{"formula": "BaPdAg", "sg": "P213, #198", "xc": "DFT (PBE)", "enthalpy of formation [eV/atom]": -0.33}
{"formula": "KScO2", "sg": "R-3m, #166", "xc": "DFT (r2SCAN)", "enthalpy of formation [eV/atom]": -3.02}
{"formula": "Ga3AlSn4O4(BO3)4", "sg": "P-1, #2", "xc": "DFT (r2SCAN)", "enthalpy of formation [eV/atom]": -2.16}
{"formula": "NaFe2Al6Si3", "sg": "P6/mmm, #191", "xc": "DFT (r2SCAN)", "enthalpy of formation [eV/atom]": -0.19}
{"formula": "CaHgO2", "sg": "R-3m, #166", "xc": "hybrid DFT (HSE06)", "enthalpy of formation [eV/atom]": -1.77}
{"formula": "BiSbBr2", "sg": "C2/m, #12", "xc": "r²SCAN+rVV10", "enthalpy of formation [eV/atom]": -0.52}
{"formula": "CaTa2O6", "sg": "P-31m", "xc": "PBE0", "enthalpy of formation [eV/atom]": -3.11}
{"formula": "ordered BiI0.5Cl0.5", "sg": "Cm, #8", "xc": "optB86b-vdW", "enthalpy of formation [eV/atom]": -0.49}
{"formula": "I-Cu2WS4", "xc": "r²SCAN+D4", "enthalpy of formation [eV/atom]": -0.53}
{"formula": "Ta6PdSb", "sg": "Pm-3, #200", "xc": "DFT (r2SCAN)", "enthalpy of formation [eV/atom]": -0.09}
{"formula": "LaCdAsO", "sg": "P4/nmm", "xc": "DFT (r2SCAN)", "enthalpy of formation [eV/atom]": -2.02}
{"formula": "cubic LiZnSb", "xc": "DFT (r2SCAN)", "enthalpy of formation [eV/atom]": -0.45}
{"formula": "Mn3GeTe4", "sg": "R-3m", "xc": "r²SCAN+rVV10", "enthalpy of formation [eV/atom]": -0.40}
{"formula": "ordered Zr0.5Ti0.5N", "sg": "R-3m, #166", "xc": "DFT (r2SCAN)", "enthalpy of formation [eV/atom]": -1.89}
{"formula": "CuPSe", "sg": "Cmc21, #36", "xc": "DFT (r2SCAN)", "enthalpy of formation [eV/atom]": -0.17}
{"formula": "NaMo3S3", "sg": "C2/m", "xc": "r²SCAN+rVV10", "enthalpy of formation [eV/atom]": -0.83}